Crystal; Symmetry; Case; Method; Calculated Eg [eV]; measured
Pb4C3Ge; P63mc, no. 186; -; LAK; 0.00; -
fcc LaH3; -; +0.5% uniaxial strain along [110]; GGA-PBE; 0.00; unstrained LaH3 (Fm-3m): optical gap 1.87 eV
AlB7P8; Fmm2, no. 42; -; rev-vdW-DF2; 0.59; -
HfTi7Si8 (hafnium titanium silicide); Pm, no. 6; +1% uniaxial strain along [010]; r²SCAN; 0.00; -